DFT results

Compound & Space group & System & Theory & Remark & Result \\
\hline
AcFBrI & - & two-dimensional crystal & HSE06 hybrid DFT & doubtful & electron affinity (EA) 2.7 eV \\
PdNi$_2$Sn$_4$ & C2/m & - & DFT (PBEsol) & without LO-TO splitting & maximum zone-center phonon frequency (no LO-TO splitting) 219 cm^-1 \\
RbDyO2 & R-3m & Hf substituting for Dy, 1 in 7 & DFT (PBEsol) & - & density of states within about 0.4 eV of the Fermi energy 0.944 states/eV per atom; DOS spin polarization near E$_F$ -99.93 %; M$_{tot}$ per cell 29 μB; highest spin moment of any atom 4.711 μB \\
SnPtS$_2$Te$_2$(010) surface & Imm2 & 7.8 Å film & WC & - & electron affinity (EA) 4.8 eV \\
ZrPd$_2$Cu(100) surface & I4/mmm & 7.9 Å film & BEEF-vdW & - & E$_{vac}$ − E$_F$ 4.3 eV \\
L12 Ni3Ge & Pm-3m & - & PBEsol+DMFT & - & largest local d moment surviving at long times in the paramagnet 0.081 μB; highest instantaneous on-site magnetic moment of the d electrons 1.004 μB \\
Be$_2$ZnTe$_3$(010) surface & Cc & 18.3 Å film & mBEEF & doubtful: it includes the strain energy of another functional's geometry & surface energy 0.4 J m⁻² \\
Pd$_3$Ge$_4$(11-20) surface & R-3m & 5.9 Å film & DFT-LDA & - & E$_{vac}$ − E$_F$ 4.8 eV \\
Mn$_3$GeSn$_2$ & P6/mmm & - & DFT (PBEsol) & - & density of states within about 0.4 eV of the Fermi energy 0.721 states/eV per atom; DOS spin polarization near E$_F$ 0.35 %; highest spin moment of any atom 2.293 μB \\
Au$_8$CuIn$_2$(001) surface & Immm & 11.8 Å film & HISS & - & calculated E$_g$ 0.0 eV \\
NaO$_2$Cl(100) surface & C2/c & 8.7 Å film & r²SCAN+rVV10 & - & E$_{vac}$ − E$_{VBM}$ 5.5 eV \\
Y$_3$Ir$_2$In$_4$ & P-6 & Au$_{Ir}$ center (next to 3 In and 6 Y), 25% Au & r2SCAN meta-GGA & doubtful: the k-mesh, or the interpolation on it, may be too coarse & cell parameter a 7.780 angstrom; c 3.926 angstrom \\
ZnSnSbBi & R3m & - & r2SCAN meta-GGA & - & ΔH$_f$ 0.0 eV per atom \\
Nb$_{12}$Pd$_3$In & Pmmm & V$_{Pd}$ (q = 0) center (site 1 of 2), 32-atom cell, from the pure elements & r²SCAN+SOC & doubtful: it includes the strain energy of another functional's geometry & E$_f$ 3.9 eV \\
MgYGe & I4/mmm & Sn$_{Ge}$ center, 1 in 10 & DFT (PBEsol) & - & density of states within about 0.4 eV of the Fermi energy 0.361 states/eV per atom \\
YPdAuAg & I-4m2 & (100) surface, 6.2 Å film & DFT (PBEsol) & - & surface energy 1.3 J m⁻² \\